First-principles data

We ran WC on B8As3P5 (space group Cm) (remark: doubtful: it includes the strain energy of another functional's geometry) and found that its formation energy referenced to the P63mc phases of BP and BAs is 9.425 meV per atom. We ran Hartree-Fock on B2AsP (space group #26) (remark: doubtful: it includes the strain energy of another functional's geometry) and found that its formation energy referenced to the P63mc phases of BP and BAs is 10.46 meV per atom.